Simulation summary

According to r2SCAN+rVV10, the reaction Zn-O-H* + ZnEt2 → Zn-O-ZnEt* + C2H6 (next cycle's ligand exchange; following O-H* + ZnMe2 → O-ZnMe* + CH4 and then O-ZnMe* + H2O → O-Zn(OH)* + CH4; the grafted Zn is bonded to one O and one OH of the surface) on α-cristobalite SiO₂(101) at a hydroxyl coverage of 4.9 nm⁻² (one OH per silanol Si) (lateral cell size 1.63 nm²) (remark: the reference surface relaxed to a lower form) has a zero-point correction to the activation barrier (from the adsorbed state) of -0.11 eV, a zero-point correction to the transition-state energy (relative to the separated reactants) of -0.08 eV, a zero-point correction to the adsorption energy before reaction of 0.03 eV and a zero-point correction to the reaction energy (from the separated reactants to the separated products) of 0.03 eV.
According to r2SCAN+rVV10, the reaction Zn(CH3)2(g) → ZnCH3* + CH3* (dissociative adsorption) at two atoms of one trimer (bare As and bare As) on clean GaAs(111)B-(2×2) surface (lateral cell area of 1.66 nm²) has a zero-point correction to the activation barrier (from the adsorbed state) of -0.03 eV, a zero-point correction to the transition-state energy (relative to the separated reactants) of 0.02 eV, a zero-point correction to the adsorption energy before reaction of 0.04 eV and a zero-point correction to the reaction energy (from the separated reactants to the product) of 0.07 eV.
According to r2SCAN+rVV10, the reaction O-InMe(dmp)* + H2O → O-In(OH)(dmp)* + CH4 (co-reactant's ligand exchange; following O-H* + InMe2(dmp) → O-InMe(dmp)* + CH4; the grafted In is bonded to one O and one OH of the surface; dmp = 3-dimethylaminopropyl) on OH-covered wurtzite ZnO(0001) with 5.6 bridging OH groups per nm² (lateral cell area of 1.08 nm²) (remark: other bonds change too; the polar slab has an unscreened field; the reference surface relaxed to a lower form) has a zero-point correction to the activation barrier (from the adsorbed state) of -0.09 eV, a zero-point correction to the transition-state energy (relative to the separated reactants) of 0.04 eV and a zero-point correction to the reaction energy (from the separated reactants to the separated products) of 0.05 eV.
According to r2SCAN+rVV10, the reaction N-AlMeCl* + NH2 → N-AlCl(NH2)* + Me (ligand's substitution by a radical; following N-H* + AlMe2Cl → N-AlMeCl* + CH4; the grafted Al is bonded to one N and one NH2 of the surface) on AlN (101̄0) facet with one Al–NH₂ bond per top Al and one N–H bond per top N (lateral cell size 0.93 nm²) has a zero-point correction to the activation barrier (from the adsorbed state) of 0.10 eV, a zero-point correction to the transition-state energy (relative to the separated reactants) of 0.13 eV and a zero-point correction to the reaction energy (from the separated reactants to the separated products) of 0.03 eV.
According to r2SCAN+rVV10, the etch step (*N)SiF3 + H(g) → *N• + SiHF3(g) (H• breaking the last Si-N back bond, from the Si side; once the site has reacted with 2 HF) on F/NH-terminated β-Si₃N₄(0001) (6.0 F/nm², 6.0 NH/nm²) (1.50 nm² slab model) has a zero-point correction to the activation barrier (from the adsorbed state) of 0.11 eV, a zero-point correction to the transition-state energy (relative to the separated reactants) of 0.15 eV, a zero-point correction to the adsorption energy before reaction of 0.03 eV and a zero-point correction to the reaction energy (from the separated reactants to the separated products) of 0.15 eV.
According to r2SCAN+rVV10, the etch step Cl2(g) → Cl (held as an anion, near the surface but with no covalent bond to it) + Cl (on the site's own Ge and its neighbour Si), with the surface's Ge-Si (the named bond) parted (the first reaction of Cl2 near the Ge-Si dimer bond of (*Si)2(*SiCl)GeCl) on Si0.5Ge0.5(100)-(2×1), with one Cl on each dimer atom (near the site: one Si atom starts bonded to Cl at 2.04, Ge at 2.38, Ge at 2.39, Ge at 2.46 Å, 1.22 nm² cell) (remark: one random arrangement of the alloy) has a zero-point correction to the activation barrier (from the adsorbed state) of -0.01 eV, a zero-point correction to the transition-state energy (relative to the separated reactants) of 0.00 eV, a zero-point correction to the adsorption energy before reaction of 0.01 eV and a zero-point correction to the reaction energy (from the separated reactants to the product) of 0.03 eV.
According to r2SCAN+rVV10, the reaction N2H4(g) + C2H5* → N2H3* + C2H6(g) (exchange with a surface group; the molecule's H atom bonds to the surface group's C atom, and the rest of the molecule stays on the surface) at a surface Ga atom on otherwise clean GaN(101̄0) surface (neighbouring N site occupied by H, cell area 1.32 nm²) has a zero-point correction to the activation barrier (from the adsorbed state) of -0.13 eV, a zero-point correction to the transition-state energy (relative to the separated reactants) of -0.06 eV, a zero-point correction to the adsorption energy before reaction of 0.08 eV and a zero-point correction to the reaction energy (from the separated reactants to the separated products) of 0.01 eV.
According to r2SCAN+rVV10, the reaction SnH3* + H* → SnH2* + H2(g) (elimination from an adsorbed fragment; the group's H leaves with the other site's H) at two bonded surface atoms (Si-SnH3 and Si-H) on otherwise passivated Si(110):H surface (lateral cell size 1.25 nm²) has a zero-point correction to the activation barrier of -0.07 eV.
At the r2SCAN+rVV10 level, the reaction Me* → CH2* + H* (ligand's decomposition on a metal; following CH4 → Me* + H) on bare Cu(111) (0.88 nm² cell) shows a zero-point correction to the activation barrier of -0.18 eV and a zero-point correction to the reaction energy of -0.14 eV.
At the r2SCAN+rVV10 level, the reaction O-ZnEt* + H2O → O-Zn(OH)* + C2H6 (co-reactant's ligand exchange; following O-H* + ZnEt2 → O-ZnEt* + C2H6; the grafted Zn is bonded to one O and one OH of the surface) on hydroxylated rutile SnO₂(110) with 4.7 terminal OH and 4.7 bridging OH per nm² (lateral cell area of 1.29 nm²) (remark: sensitive to the slab's thickness) shows a zero-point correction to the activation barrier (from the adsorbed state) of -0.10 eV, a zero-point correction to the transition-state energy (relative to the separated reactants) of 0.00 eV and a zero-point correction to the adsorption energy before reaction of 0.10 eV.
According to r2SCAN+rVV10, the reaction PH3(g) → PH2* + H* (dissociative adsorption) at the two atoms of one dimer (bare As and bare As) on clean InAs(001)-β2(2×4) (the dimer is a top one, 2.96 nm² cell) has a zero-point correction to the activation barrier (from the adsorbed state) of -0.13 eV, a zero-point correction to the transition-state energy (relative to the separated reactants) of -0.08 eV, a zero-point correction to the adsorption energy before reaction of 0.05 eV and a zero-point correction to the reaction energy (from the separated reactants to the product) of 0.05 eV.
At the r2SCAN+rVV10 level, the reaction OH* + phenol → OPh* + H2O (surface group's replacement) on hydroxylated h-La₂O₃(0001) with 10.0 OH/nm² (lateral cell area of 1.20 nm²) (remark: the saddle covers only a later part of the step) shows a zero-point correction to the activation barrier (from an intermediate) of 0.02 eV and a zero-point correction to the transition-state energy (relative to the separated reactants) of -0.07 eV.
At the r2SCAN+rVV10 level, the reaction SiH3* + H* → SiH4(g) (recombinative desorption) at two neighbouring top atoms (In-SiH3 and In-H) on otherwise H-terminated InN(0001) (θ_H = 0.75 ML, cell area 1.30 nm²) (remark: its electronic state is in doubt) shows a zero-point correction to the activation barrier of -0.04 eV.
According to r2SCAN+rVV10, the reaction O-H* + O-Ga(OH)2* → (O)2Ga(OH)* + H2O (condensation; following O-H* + GaMe3 → O-GaMe2* + CH4 and then O-GaMe2* + H2O → O-GaMe(OH)* + CH4 and then O-GaMe(OH)* + H2O → O-Ga(OH)2* + CH4; the grafted Ga is bonded to one O and one OH of the surface) on hydroxylated α-Al₂O₃(0001), with 15.3 bridging OH per nm² (lateral cell size 1.37 nm²) has a zero-point correction to the activation barrier of -0.08 eV and a zero-point correction to the reaction energy (to the separated products) of -0.10 eV.
According to r2SCAN+rVV10, the reaction Ni(CO)4 → Ni(CO)3* + CO* (dissociative adsorption) on uncovered W(110) surface (lateral cell area of 1.13 nm²) has a zero-point correction to the activation barrier (from the adsorbed state) of -0.01 eV, a zero-point correction to the transition-state energy (relative to the separated reactants) of -0.05 eV, a zero-point correction to the adsorption energy before reaction of -0.04 eV and a zero-point correction to the reaction energy (from the separated reactants to the product) of -0.06 eV.
According to r2SCAN+rVV10, the etch step Br2(g) → Br (on 1 O) + Br (on 1 Zr) (Br2 breaking its Br-Br bond) on bare monoclinic ZrO2(-111) (1.33 nm² cell) has a zero-point correction to the activation barrier (from the adsorbed state) of 0.00 eV, a zero-point correction to the transition-state energy (relative to the separated reactants) of 0.01 eV, a zero-point correction to the adsorption energy before reaction of 0.01 eV and a zero-point correction to the reaction energy (from the separated reactants to the product) of 0.02 eV.